Relaxed structures from a DFT study of these cases:
- a Zn vacancy with added H near the interface of amorphous Al2O3 on ZnO(11-20)
- a Zn vacancy near the interface of amorphous Al2O3 on ZnO(11-20)

They can include metastable forms and reference structures, such as a clean host or a free molecule. Learned potentials proposed many of the starting structures, and made any amorphous part.

A periodic cell (Al50HO139Zn63, charge -1), relaxed in HSE06:
253
Lattice="11.2082 0 0 0 10.4233 0 0 0 24.4161" pbc="T T T"
Zn 7.522 2.717 0.252
O 3.946 7.178 0.509
O 9.658 1.748 0.58
Zn 3.833 5.173 0.605
O 7.546 10.056 0.578
Zn 9.542 10.215 0.574
O 1.862 4.647 0.743
O 7.546 4.621 0.714
O 3.779 2.099 0.834
Zn 1.856 2.638 0.774
O 9.468 7.3 0.818
Zn 1.995 7.938 0.763
Zn 7.625 7.936 0.798
O 2 9.836 0.81
Zn 3.745 0.091 0.93
Zn 9.305 5.263 0.905
O 6.714 2.099 2.191
Zn 10.344 2.542 2.247
Zn 6.72 0.145 2.292
O 4.725 4.669 2.279
Zn 6.635 5.224 2.262
O 6.682 7.226 2.345
Zn 4.827 7.831 2.258
O 4.864 9.821 2.348
O 10.376 9.792 2.327
Zn 1.028 0.001 2.351
O 1.036 1.992 2.376
Zn 4.874 2.701 2.389
O 10.399 4.545 2.351
O 1.122 7.204 2.419
Zn 10.473 7.835 2.415
Zn 1.027 5.25 2.459
O 3.904 1.986 3.94
O 9.472 1.982 3.914
Zn 7.612 2.643 3.855
O 7.583 4.617 3.918
Zn 3.868 5.254 3.95
O 3.912 7.234 3.906
O 7.6 9.814 3.895
Zn 3.9 0 3.984
Zn 9.47 0.003 3.952
Zn 2.025 2.593 3.974
O 2.019 4.576 3.988
Zn 9.458 5.188 3.988
O 9.487 7.172 3.983
Zn 7.621 7.826 3.966
Zn 2.042 7.857 4.02
O 2.023 9.827 3.976
Zn 6.7 0.001 5.548
O 6.71 1.98 5.501
Zn 10.43 2.578 5.54
O 4.815 4.59 5.538
O 1.093 1.964 5.58
Zn 4.843 2.608 5.564
O 10.431 4.559 5.573
Zn 1.087 5.191 5.623
Zn 6.689 5.209 5.558
O 1.103 7.171 5.606
O 6.703 7.19 5.588
Zn 4.84 7.817 5.564
Zn 10.435 7.79 5.601
O 4.829 9.796 5.6
O 10.414 9.773 5.557
Zn 1.072 10.409 5.599
Zn 7.66 2.567 7.135
O 7.652 4.545 7.135
O 3.926 1.942 7.164
O 9.518 1.925 7.156
Zn 2.048 2.564 7.206
O 2.04 4.541 7.206
Zn 3.895 5.194 7.185
Zn 9.523 5.158 7.229
O 9.515 7.139 7.208
O 3.917 7.183 7.18
Zn 2.032 7.776 7.249
Zn 7.653 7.779 7.219
O 2.028 9.753 7.178
O 7.619 9.757 7.152
Zn 3.864 10.403 7.213
Zn 9.501 10.368 7.217
O 4.879 4.589 8.749
O 1.126 1.91 8.803
O 6.764 1.9 8.759
Zn 10.463 2.501 8.793
Zn 4.908 2.581 8.762
O 10.445 4.481 8.823
Zn 6.743 5.16 8.772
O 1.126 7.079 8.838
Zn 10.488 7.747 8.828
O 4.861 9.709 8.832
O 10.421 9.717 8.809
Zn 1.111 10.344 8.847
Zn 6.791 10.358 8.834
Zn 1.112 5.11 8.871
O 6.746 7.146 8.856
Zn 4.846 7.649 8.852
H 4.47 9.959 9.691
O 7.678 4.475 10.332
O 9.564 1.808 10.405
O 4.019 2.284 10.387
Zn 2.14 2.479 10.399
Zn 7.707 2.493 10.384
O 3.952 6.989 10.43
O 9.578 7.052 10.426
O 1.906 9.597 10.369
O 7.727 9.66 10.367
O 2 4.516 10.49
Zn 3.922 4.965 10.456
Zn 9.556 5.06 10.501
Zn 2.127 7.722 10.453
Zn 7.709 7.698 10.494
Zn 9.602 10.229 10.551
O 4.961 9.655 11.853
O 1.253 1.767 12.039
Zn 10.586 2.345 11.976
Zn 6.816 5.063 12.027
Zn 4.869 7.723 12.032
O 6.825 1.813 12.056
Zn 4.91 2.464 12.056
O 10.539 4.318 12.082
O 4.933 4.523 12.148
Zn 10.497 7.609 12.083
Zn 1.254 10.182 12.062
Zn 6.79 10.178 12.069
Zn 1.173 5.092 12.222
O 6.764 7.043 12.234
O 10.524 9.59 12.214
O 1.231 7.127 12.273
O 8.04 4.109 13.14
O 9.256 6.486 13.21
O 8.089 9.239 13.187
O 2.662 9.409 13.24
O 3.695 1.571 13.325
O 9.333 1.517 13.427
Al 7.784 2.429 13.441
O 2.49 4.143 13.386
O 3.772 6.774 13.423
Al 4.19 10.287 13.351
Al 2.142 2.381 13.508
Al 9.69 4.8 13.645
Al 4.014 5.017 13.633
Al 7.884 7.541 13.572
Al 2.312 7.753 13.597
Al 9.613 9.925 13.889
O 0.663 2.802 14.384
O 0.229 5.491 14.368
O 5.522 10.025 14.42
O 11.104 0.238 14.633
Al 10.441 1.925 14.85
O 6.818 2 14.84
O 9.969 8.322 14.814
O 4.902 4.173 14.892
O 9.564 3.668 15.063
Al 11.159 7.034 15.139
O 1.373 8.09 15.11
Al 1.308 4.287 15.34
O 7.547 7.32 15.331
Al 6.783 0.255 15.36
O 8.548 10.345 15.519
O 2.77 5.55 15.684
Al 0.991 9.831 15.734
O 2.401 0.326 15.904
O 2.469 3.033 16.039
Al 6.148 3.211 15.96
Al 3.787 4.151 16.311
O 6.851 4.858 16.261
O 5 7.705 16.344
Al 9.001 7.842 16.252
Al 6.34 6.542 16.427
O 10.129 1.81 16.61
O 10.299 6.668 16.635
Al 9.951 3.565 16.781
Al 3.138 1.536 16.936
O 0.321 4.377 16.881
O 4.683 2.694 16.996
Al 3.44 6.745 16.963
O 6.339 0.063 17.052
Al 9.439 0.187 17.08
O 11.056 9.715 17.219
O 7.286 2.752 17.361
O 4.512 5.377 17.515
Al 5.017 9.147 17.613
O 1.72 6.787 17.726
O 8.688 8.777 17.689
O 3.997 0.12 17.945
Al 7.405 4.575 17.921
Al 0.164 5.901 17.969
O 7.184 6.558 18.025
O 9.173 4.429 18.147
Al 7.006 1.259 18.212
O 3.828 7.938 18.367
O 2.15 1.597 18.542
O 8.66 0.734 18.618
O 2.757 4.159 18.937
Al 7.572 8.07 18.867
Al 11.084 9.036 18.864
Al 4.489 4.466 19.047
Al 1.31 3.058 19.144
O 10.68 7.313 19.128
Al 2.332 7.648 19.128
O 6.131 9.084 19.138
Al 2.83 0.121 19.224
O 6.249 4.164 19.243
O 1.612 9.239 19.318
O 10.851 2.394 19.375
O 0.361 4.759 19.408
Al 9.953 3.954 19.733
O 6.284 1.467 19.915
Al 9.668 1.268 20.074
O 10.372 9.957 20.203
O 8.636 2.779 20.317
Al 5.71 10.248 20.423
Al 6.961 3.123 20.507
O 2.191 6.654 20.491
O 8.144 7.726 20.497
Al 9.793 6.957 20.632
Al 2.333 4.816 20.689
O 3.916 10.287 20.685
O 4.195 4.723 20.8
O 1.724 3.075 20.925
O 9.453 5.234 20.896
O 6.874 4.365 21.806
O 11.022 7.614 21.766
O 6.628 9.649 21.821
O 1.377 0.162 22.037
O 10.133 1.19 21.973
Al 10.868 9.954 21.954
Al 5.29 5.075 22.105
O 5.455 6.834 22.146
Al 1.603 7.113 22.133
Al 7.094 7.784 22.098
Al 1.636 1.963 22.217
Al 3.137 10.114 22.345
O 1.846 5.304 22.382
Al 8.634 4.944 22.482
O 2.933 8.28 22.542
O 3.294 1.575 22.723
O 8.461 6.783 22.781
O 8.793 3.323 23.121
Al 10.118 2.278 23.372
Al 4.578 7.926 23.399
O 10.154 9.229 23.421
O 0.672 2.731 23.52
O 4.633 4.167 23.503
Al 10.217 7.369 23.532
O 6.12 1.574 23.622
O 10.313 5.34 23.583
O 4.515 9.813 23.579
Al 6.354 10.163 23.586
Al 4.552 2.393 23.663
Al 0.851 5.146 23.78
O 6.387 8.253 23.787
O 0.871 7.023 23.91

A periodic cell (Al50HO139Zn63, charge -1), relaxed in HSE06:
253
Lattice="11.2082 0 0 0 10.4233 0 0 0 24.4161" pbc="T T T"
Zn 7.523 2.717 0.251
O 3.941 7.178 0.496
O 9.672 1.754 0.572
Zn 3.836 5.175 0.603
O 7.551 10.059 0.564
Zn 9.545 10.219 0.572
O 1.863 4.646 0.734
O 7.551 4.623 0.707
O 3.778 2.099 0.819
Zn 1.858 2.642 0.772
O 9.469 7.302 0.814
Zn 1.99 7.933 0.762
Zn 7.623 7.939 0.796
O 1.992 9.833 0.79
Zn 3.737 0.088 0.906
Zn 9.308 5.268 0.913
O 6.72 2.097 2.183
Zn 6.722 0.139 2.285
Zn 10.346 2.541 2.251
O 4.727 4.667 2.276
Zn 6.64 5.22 2.262
O 6.685 7.222 2.341
Zn 4.827 7.825 2.261
O 4.867 9.815 2.308
O 10.376 9.791 2.32
Zn 1.028 10.419 2.34
O 1.039 1.99 2.369
Zn 4.877 2.698 2.377
O 10.403 4.544 2.353
O 1.121 7.201 2.417
Zn 10.472 7.835 2.419
Zn 1.033 5.248 2.46
O 3.907 1.984 3.924
O 9.477 1.978 3.916
Zn 7.613 2.63 3.858
O 7.586 4.607 3.918
O 3.914 7.219 3.904
O 7.607 9.809 3.879
Zn 3.901 10.416 3.948
Zn 2.028 2.587 3.973
O 2.022 4.57 3.99
Zn 3.876 5.242 3.961
Zn 9.461 5.183 3.996
O 9.489 7.166 3.985
Zn 2.047 7.847 4.024
Zn 7.618 7.822 3.971
O 2.024 9.819 3.956
Zn 9.475 10.418 3.953
O 6.717 1.964 5.505
Zn 10.438 2.571 5.542
O 4.835 9.778 5.526
O 10.433 9.766 5.545
O 1.1 1.956 5.582
Zn 4.848 2.587 5.553
O 4.822 4.572 5.553
O 10.434 4.553 5.582
Zn 1.095 5.184 5.631
Zn 6.694 5.2 5.561
O 1.106 7.163 5.612
O 6.706 7.177 5.589
Zn 4.836 7.807 5.582
Zn 10.437 7.784 5.607
Zn 1.093 10.396 5.592
Zn 6.701 10.396 5.551
Zn 7.674 2.546 7.135
O 7.646 4.529 7.148
O 7.673 9.744 7.122
O 3.92 1.938 7.154
O 9.541 1.925 7.171
Zn 2.054 2.554 7.206
O 2.046 4.531 7.218
Zn 9.52 5.147 7.239
Zn 3.914 5.169 7.213
O 3.925 7.136 7.193
O 9.518 7.126 7.216
Zn 7.644 7.774 7.231
O 2.037 9.74 7.17
Zn 3.917 10.358 7.211
Zn 9.524 10.359 7.211
Zn 2.056 7.761 7.25
Zn 4.934 2.498 8.724
O 4.927 9.748 8.688
O 1.16 1.915 8.837
O 6.79 1.9 8.775
Zn 10.486 2.494 8.803
O 4.847 4.47 8.815
O 10.466 4.477 8.834
Zn 6.708 5.142 8.77
Zn 10.501 7.741 8.823
Zn 4.848 7.855 8.845
O 10.446 9.712 8.806
Zn 1.139 10.336 8.828
Zn 6.734 10.317 8.797
Zn 1.133 5.102 8.88
O 1.148 7.073 8.863
O 6.725 7.109 8.857
O 7.677 4.471 10.328
O 7.749 9.656 10.346
H 4.055 0.889 10.408
O 9.609 1.813 10.438
O 4.024 1.864 10.402
Zn 7.75 2.489 10.374
Zn 3.919 5.117 10.431
O 3.959 7.069 10.421
O 9.577 7.05 10.422
O 1.841 9.659 10.428
Zn 2.082 2.452 10.482
O 2.066 4.446 10.49
Zn 9.552 5.062 10.492
Zn 7.704 7.693 10.46
Zn 2.132 7.802 10.451
Zn 9.623 10.226 10.538
O 6.819 1.831 12.042
Zn 10.625 2.353 12.025
Zn 6.807 5.07 12.001
Zn 4.863 7.793 12.03
O 4.979 9.717 11.982
Zn 6.814 10.192 12.003
Zn 4.931 2.454 12.15
O 10.532 4.334 12.085
O 4.901 4.463 12.085
Zn 10.489 7.605 12.077
Zn 1.212 10.207 12.14
O 1.3 1.782 12.158
Zn 1.174 5.073 12.207
O 6.738 7.041 12.23
O 10.485 9.581 12.244
O 1.226 7.111 12.257
O 8.017 4.124 13.138
O 9.236 6.506 13.22
O 8.027 9.258 13.226
O 2.654 9.396 13.254
O 9.307 1.531 13.428
O 3.721 1.587 13.382
Al 7.769 2.442 13.438
O 2.466 4.16 13.409
O 3.763 6.761 13.394
Al 4.169 10.287 13.469
Al 9.669 4.814 13.649
Al 4.009 5.012 13.58
Al 7.848 7.546 13.575
Al 2.296 7.737 13.585
Al 2.173 2.382 13.741
Al 9.569 9.928 13.905
O 0.578 2.852 14.383
O 0.197 5.519 14.369
O 11.068 0.25 14.63
O 5.418 10.005 14.611
O 6.783 1.999 14.821
Al 10.392 1.934 14.857
O 4.912 4.212 14.855
O 9.928 8.336 14.853
O 9.516 3.695 15.083
Al 11.125 7.054 15.142
O 1.346 8.095 15.097
Al 1.281 4.333 15.302
O 7.517 7.305 15.334
Al 6.763 0.263 15.394
O 8.531 10.387 15.528
O 2.734 5.55 15.712
Al 0.963 9.834 15.709
O 2.364 0.374 15.784
O 2.514 2.991 15.804
Al 6.145 3.213 15.953
Al 3.778 4.159 16.256
O 6.85 4.848 16.26
O 4.978 7.693 16.34
Al 8.965 7.8 16.275
Al 6.306 6.52 16.428
O 10.124 1.822 16.62
O 10.287 6.647 16.642
Al 9.966 3.577 16.781
Al 3.145 1.517 16.863
O 0.356 4.362 16.885
O 4.648 2.703 16.954
Al 3.432 6.745 16.975
O 6.35 0.075 17.096
Al 9.438 0.188 17.08
O 11.063 9.726 17.216
O 7.269 2.747 17.358
O 4.527 5.373 17.481
Al 5.018 9.143 17.591
O 1.715 6.81 17.73
O 8.684 8.779 17.688
O 3.945 0.092 17.855
Al 7.411 4.568 17.916
Al 0.172 5.908 17.974
O 7.189 6.561 18.01
O 9.18 4.428 18.146
Al 7.029 1.264 18.233
O 3.838 7.93 18.378
O 2.15 1.616 18.46
O 8.677 0.734 18.626
O 2.758 4.167 18.89
Al 7.562 8.073 18.865
Al 11.082 9.039 18.86
Al 4.489 4.475 19.025
Al 1.312 3.063 19.114
O 10.678 7.316 19.126
Al 2.336 7.667 19.133
O 6.116 9.079 19.137
Al 2.825 0.141 19.179
O 6.247 4.163 19.234
O 1.613 9.259 19.303
O 10.859 2.398 19.375
O 0.37 4.763 19.408
Al 9.956 3.956 19.735
O 6.286 1.47 19.919
Al 9.678 1.271 20.079
O 10.378 9.957 20.203
O 8.635 2.781 20.307
Al 5.712 10.248 20.421
Al 6.962 3.13 20.509
O 2.181 6.66 20.482
O 8.138 7.726 20.49
Al 9.787 6.961 20.634
O 3.91 10.307 20.644
Al 2.32 4.823 20.664
O 4.185 4.735 20.774
O 1.751 3.063 20.887
O 9.455 5.235 20.895
O 6.867 4.375 21.798
O 11.02 7.616 21.762
O 6.63 9.65 21.814
O 1.379 0.173 22.024
O 10.136 1.194 21.968
Al 10.873 9.957 21.954
Al 5.278 5.081 22.088
O 5.45 6.84 22.134
Al 1.597 7.109 22.129
Al 7.09 7.785 22.096
Al 1.644 1.975 22.2
Al 3.136 10.12 22.318
O 1.83 5.295 22.359
Al 8.637 4.948 22.488
O 2.929 8.284 22.519
O 3.299 1.581 22.702
O 8.463 6.789 22.773
O 8.785 3.318 23.107
Al 10.119 2.286 23.365
Al 4.572 7.93 23.389
O 10.162 9.232 23.419
O 0.675 2.757 23.495
O 4.624 4.172 23.486
Al 10.221 7.371 23.531
O 6.12 1.577 23.612
O 10.306 5.335 23.579
O 4.513 9.816 23.55
Al 6.354 10.165 23.58
Al 4.553 2.397 23.65
Al 0.847 5.125 23.766
O 6.382 8.254 23.782
O 0.873 7.012 23.9

A periodic cell (Al50HO139Zn63, charge +3), relaxed in HSE06:
253
Lattice="11.2082 0 0 0 10.4233 0 0 0 24.4161" pbc="T T T"
Zn 7.54 2.684 0.213
O 3.948 7.145 0.505
O 9.654 1.723 0.557
Zn 3.831 5.137 0.59
O 7.539 10.019 0.614
Zn 9.535 10.19 0.575
Zn 1.845 2.596 0.749
O 1.856 4.609 0.731
O 7.558 4.568 0.723
O 3.771 2.064 0.821
O 9.463 7.269 0.82
Zn 1.993 7.9 0.756
Zn 7.621 7.91 0.819
O 2.003 9.793 0.833
Zn 3.748 0.055 0.921
Zn 9.309 5.233 0.901
O 6.686 2.068 2.22
Zn 10.32 2.516 2.227
Zn 6.625 5.19 2.244
Zn 4.809 7.801 2.249
Zn 6.698 0.121 2.309
O 4.709 4.648 2.289
Zn 1.009 10.401 2.338
O 1.016 1.968 2.365
Zn 4.851 2.676 2.367
O 10.388 4.517 2.369
Zn 1.019 5.216 2.436
O 1.103 7.172 2.423
O 6.663 7.195 2.364
Zn 10.457 7.811 2.412
O 4.844 9.79 2.378
O 10.356 9.769 2.354
Zn 7.587 2.633 3.843
O 3.874 1.975 3.95
O 9.444 1.967 3.92
Zn 1.995 2.581 3.942
O 7.558 4.606 3.945
Zn 3.847 5.252 3.931
O 3.888 7.233 3.938
Zn 9.432 10.413 3.946
O 2.002 4.564 4.005
Zn 9.434 5.175 3.969
O 9.454 7.161 3.999
Zn 2.013 7.847 3.998
Zn 7.588 7.817 3.964
O 1.995 9.816 4.011
O 7.558 9.805 3.962
Zn 3.872 10.412 3.972
O 6.675 1.993 5.541
Zn 4.821 2.647 5.508
Zn 10.394 2.582 5.51
Zn 6.666 5.237 5.54
Zn 6.653 0.016 5.576
O 1.056 1.962 5.585
O 4.788 4.625 5.58
O 10.398 4.562 5.601
Zn 1.046 5.207 5.583
O 1.065 7.186 5.629
O 6.657 7.217 5.63
Zn 4.8 7.843 5.557
Zn 10.391 7.794 5.584
O 10.357 9.777 5.614
Zn 1.009 10.41 5.57
O 4.77 9.822 5.684
Zn 7.657 2.616 7.102
Zn 3.736 0.11 7.152
O 9.496 1.94 7.179
O 3.866 2.054 7.167
Zn 1.974 2.633 7.153
O 1.996 4.598 7.232
O 7.606 4.592 7.176
Zn 3.853 5.204 7.176
Zn 9.49 5.182 7.212
O 3.874 7.223 7.248
O 9.464 7.164 7.234
Zn 1.977 7.797 7.226
Zn 7.61 7.814 7.215
O 1.957 9.779 7.243
Zn 9.426 10.388 7.22
O 7.533 9.793 7.269
Zn 4.952 2.646 8.644
O 1.089 1.936 8.81
O 6.773 2.011 8.797
Zn 10.399 2.546 8.789
Zn 6.725 5.19 8.786
Zn 4.821 7.57 8.844
Zn 10.412 7.757 8.82
Zn 0.93 10.4 8.765
Zn 6.772 0.051 8.909
O 10.412 4.521 8.864
O 4.816 4.603 8.857
Zn 1.067 5.138 8.857
O 1.083 7.127 8.889
O 6.69 7.204 8.92
O 10.314 9.736 8.906
O 4.72 10.284 9.083
O 4.288 0.365 10.337
O 4.079 1.804 10.326
O 9.518 1.827 10.431
Zn 2.054 2.514 10.363
Zn 7.691 2.571 10.414
O 7.63 4.543 10.384
O 1.836 9.678 10.421
H 2.741 10.042 10.444
O 2.046 4.486 10.481
Zn 3.9 5.078 10.514
Zn 9.516 5.11 10.513
O 9.513 7.107 10.453
O 3.931 7.151 10.509
Zn 2.032 7.691 10.46
Zn 7.67 7.769 10.52
O 7.499 9.738 10.571
Zn 9.462 10.263 10.615
O 1.251 1.777 12.013
Zn 10.553 2.388 11.969
O 6.79 1.873 12.115
O 10.531 4.35 12.088
Zn 6.815 5.057 12.087
Zn 4.899 7.354 12.143
Zn 10.447 7.599 12.1
O 4.876 4.559 12.207
Zn 1.136 5.113 12.223
O 1.224 7.166 12.235
O 10.478 9.574 12.243
O 6.755 7.077 12.302
Zn 1.123 10.228 12.259
Zn 6.764 10.303 12.326
Zn 4.963 2.556 12.364
O 2.801 9.4 13.103
O 8.055 4.131 13.173
O 9.253 6.486 13.228
O 2.46 4.172 13.33
O 8.065 9.246 13.291
O 9.355 1.512 13.418
O 3.623 1.632 13.384
Al 2.079 2.462 13.48
Al 7.835 2.46 13.495
O 3.731 6.767 13.506
Al 2.303 7.78 13.548
Al 7.907 7.535 13.648
Al 9.712 4.807 13.691
Al 3.915 5.023 13.831
Al 9.627 9.898 13.964
Al 3.787 0.047 14.128
O 5.535 10.113 14.103
O 0.625 2.831 14.356
O 0.257 5.509 14.374
O 0.008 0.234 14.574
O 6.809 1.962 14.815
Al 10.437 1.917 14.853
O 4.913 4.08 14.906
O 9.963 8.302 14.878
O 9.565 3.64 15.089
O 1.402 8.124 15.053
Al 11.19 7.04 15.181
Al 6.83 0.214 15.292
Al 1.307 4.261 15.364
O 7.538 7.29 15.361
O 8.608 10.413 15.504
O 2.684 0.214 15.588
O 2.842 5.455 15.624
Al 1.054 9.819 15.722
O 2.49 2.929 15.967
Al 6.187 3.17 15.98
O 6.887 4.817 16.265
O 4.994 7.682 16.29
Al 8.995 7.708 16.33
Al 3.797 4.051 16.379
Al 6.325 6.484 16.462
O 10.221 1.764 16.604
O 10.345 6.605 16.65
Al 10.003 3.511 16.821
O 6.309 0.007 16.947
Al 3.217 1.486 16.934
O 0.372 4.337 16.89
O 4.716 2.58 16.96
Al 3.498 6.695 16.968
Al 9.497 0.147 17.098
O 11.187 9.716 17.187
O 7.323 2.692 17.336
O 4.598 5.338 17.468
Al 5.052 9.074 17.64
O 1.787 6.756 17.675
O 8.788 8.793 17.671
O 3.932 10.422 17.841
Al 7.467 4.511 17.92
Al 0.222 5.869 18.006
O 7.275 6.603 17.974
O 9.228 4.403 18.148
Al 7.024 1.193 18.191
O 2.153 1.516 18.431
O 3.928 7.827 18.398
O 8.683 0.706 18.593
O 2.842 4.075 18.801
Al 7.644 8.102 18.87
Al 11.148 8.995 18.857
Al 1.362 3.001 19.099
Al 4.54 4.48 19.067
O 10.732 7.272 19.114
Al 2.398 7.599 19.125
O 6.197 9.128 19.1
Al 2.857 0.083 19.225
O 6.291 4.143 19.217
O 10.889 2.366 19.33
O 1.675 9.184 19.276
O 0.454 4.712 19.413
Al 10.008 3.922 19.75
O 6.309 1.446 19.879
Al 9.71 1.237 20.072
O 10.419 9.93 20.154
O 8.676 2.754 20.285
Al 5.76 10.243 20.449
Al 7.003 3.099 20.506
O 2.196 6.605 20.465
O 8.185 7.727 20.481
Al 9.821 6.949 20.646
O 3.958 10.265 20.644
Al 2.319 4.777 20.674
O 4.19 4.717 20.779
O 1.812 3.002 20.854
O 9.513 5.216 20.883
O 11.058 7.653 21.744
O 6.891 4.346 21.781
O 6.661 9.624 21.827
O 10.156 1.137 21.937
Al 10.898 9.886 21.937
O 1.409 0.119 21.985
Al 5.303 5.048 22.099
O 5.479 6.807 22.132
Al 1.62 7.084 22.123
Al 7.117 7.757 22.107
Al 1.668 1.921 22.186
O 1.82 5.259 22.348
Al 3.163 10.077 22.33
Al 8.68 4.921 22.475
O 2.96 8.242 22.511
O 3.321 1.53 22.701
O 8.507 6.767 22.743
O 8.813 3.284 23.075
Al 10.13 2.23 23.34
Al 4.596 7.889 23.394
O 10.169 9.21 23.429
O 0.687 2.689 23.474
O 4.637 4.135 23.487
Al 10.227 7.357 23.541
O 6.136 1.54 23.624
O 10.312 5.311 23.58
O 4.529 9.774 23.576
Al 6.37 10.13 23.602
Al 4.564 2.359 23.655
Al 0.85 5.109 23.765
O 6.408 8.216 23.786
O 0.881 6.988 23.89
